| Formula | Case | Method | Remark | Result |
|---|---|---|---|---|
| gaseous AlClI | name: chloroiodoaluminium | ωB97X-D3(BJ) | - | Hirshfeld charge on the Al atom 0.35 e; Hirshfeld charge on the Cl atom -0.21 e; Hirshfeld charge on the I atom -0.14 e; Hirshfeld spin population on the Al atom 0.74; Hirshfeld spin population on the Cl atom 0.10; Hirshfeld spin population on the I atom 0.17 |
| gaseous AlHI | name: hydridoiodoaluminium | ωB97X-D3(BJ) | - | Hirshfeld charge on the Al atom 0.31 e; Hirshfeld charge on the H atom -0.14 e; Hirshfeld charge on the I atom -0.17 e; Hirshfeld spin population on the Al atom 0.76; Hirshfeld spin population on the H atom 0.11; Hirshfeld spin population on the I atom 0.13 |
| gaseous AlCl2(NC4H8) | name: dichloro(pyrrolidino)aluminium | ωB97X-D3(BJ) | - | Hirshfeld charge on the Al atom 0.55 e; Hirshfeld charge on each Cl atom -0.20 e; Hirshfeld charge on the pyrrolidino ligand -0.14 e |
| gaseous AlMe2Ph | name: dimethyl(phenyl)aluminium | ωB97X-D3(BJ) | - | Hirshfeld charge on the Al atom 0.58 e; Hirshfeld charge on each methyl ligand -0.19 e; Hirshfeld charge on the phenyl ligand -0.20 e |
| gaseous AlMe2(OSiH3)⁺ | doublet, cation of: dimethyl(siloxo)aluminium | ωB97X-D3(BJ) | - | Hirshfeld charge on the Al atom 0.80 e; least positive Hirshfeld charge on one methyl ligand 0.04 e; most positive Hirshfeld charge on one methyl ligand 0.30 e; Hirshfeld charge on the siloxo ligand -0.15 e; Hirshfeld spin population on the Al atom 0.11; lowest Hirshfeld spin population on one methyl ligand 0.17 |
| gaseous AlH(OtBu)⁻ | singlet, anion of: (tert-butoxo)hydridoaluminium | ωB97X-D3(BJ) | - | Hirshfeld charge on the Al atom -0.25 e; Hirshfeld charge on the lone H on the central Al -0.27 e; Hirshfeld charge on the tert-butoxo ligand -0.49 e |
| gaseous AlMe(NHtBu) | name: (tert-butylamido)(methyl)aluminium | ωB97X-D3(BJ) | - | Hirshfeld charge on the Al atom 0.35 e; Hirshfeld charge on the methyl ligand -0.18 e; Hirshfeld charge on the tert-butylamido ligand -0.17 e; Hirshfeld spin population on the Al atom 0.78; Hirshfeld spin population on the methyl ligand 0.12; Hirshfeld spin population on the tert-butylamido ligand 0.10 |
| gaseous AlCl(OH2) | name: aquachloroaluminium | ωB97X-D3(BJ) | - | Hirshfeld charge on the Al atom 0.15 e; Hirshfeld charge on the Cl atom -0.30 e; Hirshfeld charge on the aqua ligand 0.15 e |
| gaseous AlBr2I | name: dibromoiodoaluminium | ωB97X-D3(BJ) | - | Hirshfeld charge on the Al atom 0.42 e; Hirshfeld charge on each Br atom -0.15 e; Hirshfeld charge on the I atom -0.11 e |
| gaseous Al(O2CH)3⁺ | doublet, rearranged, cation of: tris(formato)aluminium | ωB97X-D3(BJ) | - | Hirshfeld charge on the Al atom 0.67 e; Hirshfeld spin population on the Al atom 0.00 |
| gaseous AlMe2(OAc)⁺ | doublet, cation of: (acetato)dimethylaluminium | ωB97X-D3(BJ) | - | Hirshfeld charge on the Al atom 0.69 e; least positive Hirshfeld charge on one methyl ligand 0.00 e; most positive Hirshfeld charge on one methyl ligand 0.29 e; Hirshfeld charge on the acetato ligand 0.02 e; Hirshfeld spin population on the Al atom 0.12; lowest Hirshfeld spin population on one methyl ligand 0.14 |
| gaseous AlMe(OiPr)⁺ | singlet, cation of: isopropoxo(methyl)aluminium | ωB97X-D3(BJ) | - | Hirshfeld charge on the Al atom 0.98 e; Hirshfeld charge on the methyl ligand 0.05 e; Hirshfeld charge on the isopropoxo ligand -0.04 e |
| gaseous Al(allyl)3⁺ | doublet, rearranged, cation of: tris(allyl)aluminium | ωB97X-D3(BJ) | - | Hirshfeld charge on the Al atom 0.52 e; Hirshfeld spin population on the Al atom 0.07 |
| gaseous AlCl2(NSi2H6)⁺ | doublet, cation of: dichloro(disilylamido)aluminium | ωB97X-D3(BJ) | - | Hirshfeld charge on the Al atom 0.65 e; Hirshfeld charge on each Cl atom -0.09 e; Hirshfeld charge on the disilylamido ligand 0.53 e; Hirshfeld spin population on the Al atom 0.04; Hirshfeld spin population on each Cl atom 0.01; Hirshfeld spin population on the disilylamido ligand 0.94 |
| gaseous AlFCl⁺ | singlet, cation of: chlorofluoroaluminium | ωB97X-D3(BJ) | - | Hirshfeld charge on the Al atom 1.16 e; Hirshfeld charge on the F atom -0.20 e; Hirshfeld charge on the Cl atom 0.04 e |
| gaseous AlEt3⁻ | doublet, anion of: triethylaluminium | ωB97X-D3(BJ) | the ion is at best metastable | Hirshfeld charge on the Al atom 0.11 e; Hirshfeld charge on each ethyl ligand -0.37 e; Hirshfeld spin population on the Al atom 0.71; Hirshfeld spin population on each ethyl ligand 0.1 |
| gaseous AlMe2(NMe2) | name: (dimethylamido)dimethylaluminium | ωB97X-D3(BJ) | - | Hirshfeld charge on the Al atom 0.57 e; Hirshfeld charge on each methyl ligand -0.19 e; Hirshfeld charge on the dimethylamido ligand -0.19 e |
| gaseous AlCl2(OH2) | name: aquadichloroaluminium | ωB97X-D3(BJ) | - | Hirshfeld charge on the Al atom 0.28 e; Hirshfeld charge on each Cl atom -0.27 e; Hirshfeld charge on the aqua ligand 0.26 e; Hirshfeld spin population on the Al atom 0.79; Hirshfeld spin population on each Cl atom 0.08; Hirshfeld spin population on the aqua ligand 0.04 |
| gaseous AlMe2(OH)⁺ | doublet, cation of: hydroxodimethylaluminium | ωB97X-D3(BJ) | - | Hirshfeld charge on the Al atom 0.80 e; least positive Hirshfeld charge on one methyl ligand 0.04 e; most positive Hirshfeld charge on one methyl ligand 0.30 e; Hirshfeld charge on the hydroxo ligand -0.15 e; Hirshfeld spin population on the Al atom 0.12; lowest Hirshfeld spin population on one methyl ligand 0.17 |
| gaseous AlCl2(OH2)⁻ | singlet, in loosely held pieces, anion of: aquadichloroaluminium | ωB97X-D3(BJ) | - | Hirshfeld charge on the Al atom -0.10 e; Hirshfeld charge on each Cl atom -0.38 e |
| gaseous Al(OMe)3⁺ | doublet, rearranged, cation of: trimethoxoaluminium | ωB97X-D3(BJ) | - | Hirshfeld charge on the Al atom 0.86 e; Hirshfeld spin population on the Al atom 0.03 |
| gaseous AlH(NHtBu) | name: (tert-butylamido)hydridoaluminium | ωB97X-D3(BJ) | - | Hirshfeld charge on the Al atom 0.32 e; Hirshfeld charge on the lone H on the central Al -0.16 e; Hirshfeld charge on the tert-butylamido ligand -0.16 e; Hirshfeld spin population on the Al atom 0.80; Hirshfeld spin population on the lone H on the central Al 0.11; Hirshfeld spin population on the tert-butylamido ligand 0.09 |
| gaseous AlCl2(OCH2CF3) | name: dichloro(2,2,2-trifluoroethoxo)aluminium | ωB97X-D3(BJ) | - | Hirshfeld charge on the Al atom 0.51 e; Hirshfeld charge on each Cl atom -0.22 e; Hirshfeld charge on the 2,2,2-trifluoroethoxo ligand -0.09 e |
| gaseous AlH3(thf)⁻ | doublet, in loosely held pieces, anion of: trihydrido(tetrahydrofuran)aluminium | ωB97X-D3(BJ) | the ion is at best metastable | Hirshfeld charge on the Al atom -0.19 e; Hirshfeld spin population on the Al atom 0.84 |
| gaseous AlH2(nPr)⁺ | doublet, cation of: dihydrido(propyl)aluminium | ωB97X-D3(BJ) | - | Hirshfeld charge on the Al atom 0.63 e; Hirshfeld charge on each lone H on the central Al -0.10 e; Hirshfeld charge on the propyl ligand 0.57 e; Hirshfeld spin population on the Al atom 0.15; Hirshfeld spin population on each lone H on the central Al 0.04; Hirshfeld spin population on the propyl ligand 0.78 |
| gaseous Al(NCO)2⁺ | singlet, cation of: bis(isocyanato)aluminium | ωB97X-D3(BJ) | - | Hirshfeld charge on the Al atom 1.15 e; Hirshfeld charge on each isocyanato ligand -0.07 e |
| gaseous AlCl2(NH3)⁻ | singlet, in loosely held pieces, anion of: amminedichloroaluminium | ωB97X-D3(BJ) | - | Hirshfeld charge on the Al atom -0.12 e; Hirshfeld charge on each Cl atom -0.40 e |
| gaseous AlH2(NEt2)⁺ | doublet, cation of: (diethylamido)dihydridoaluminium | ωB97X-D3(BJ) | - | Hirshfeld charge on the Al atom 0.68 e; Hirshfeld charge on each lone H on the central Al -0.12 e; Hirshfeld charge on the diethylamido ligand 0.56 e; Hirshfeld spin population on the Al atom 0.05; Hirshfeld spin population on each lone H on the central Al 0; Hirshfeld spin population on the diethylamido ligand 0.95 |
| gaseous AlHMeCl⁻ | doublet, anion of: chlorohydrido(methyl)aluminium | ωB97X-D3(BJ) | - | Hirshfeld charge on the Al atom -0.01 e; Hirshfeld charge on the lone H on the central Al -0.23 e; Hirshfeld charge on the methyl ligand -0.35 e; Hirshfeld charge on the Cl atom -0.41 e; Hirshfeld spin population on the Al atom 0.79; Hirshfeld spin population on the lone H on the central Al 0.06 |
| gaseous AlMe(iPr)⁻ | singlet, anion of: isopropyl(methyl)aluminium | ωB97X-D3(BJ) | - | Hirshfeld charge on the Al atom -0.18 e; Hirshfeld charge on the methyl ligand -0.38 e; Hirshfeld charge on the isopropyl ligand -0.44 e |
| gaseous AlFCl2⁺ | doublet, cation of: dichlorofluoroaluminium | ωB97X-D3(BJ) | - | Hirshfeld charge on the Al atom 0.88 e; Hirshfeld charge on the F atom -0.22 e; Hirshfeld charge on each Cl atom 0.17 e; Hirshfeld spin population on the Al atom 0.01; Hirshfeld spin population on the F atom 0.00; Hirshfeld spin population on each Cl atom 0.50 |
| gaseous AlMe(NiPr2)⁻ | singlet, anion of: (diisopropylamido)(methyl)aluminium | ωB97X-D3(BJ) | - | Hirshfeld charge on the Al atom -0.15 e; Hirshfeld charge on the methyl ligand -0.38 e; Hirshfeld charge on the diisopropylamido ligand -0.47 e |